The Mg–F complex (Mg_Si–Fᵢ) in low quartz (silica) (charge -2, spin 1/2, about C1 symmetry, nucleus: F with 1 Si at 1.77 Å and 1 Mg at 2.09 Å, part of the defect, 2.09 Å from the atom with the most spin) was studied in DFT-HSE06 (remark: in a test radical the isotropic part was over 25% off the all-electron value), where its isotropic ¹⁹F hyperfine coupling constant equals 207 MHz and its anisotropic hf coupling A_aniso of ¹⁹F (A∥ = A_iso + 2A_aniso) equals 222 MHz.